DFT results

Y2W (space group I4/mmm, no. 139), pressurized to 8 GPa by HSE => average DOS within approximately ±0.2 eV of the Fermi level 1.143 states/eV per atom, Fermi velocity averaged over the Fermi surface 3.772 10⁵ m/s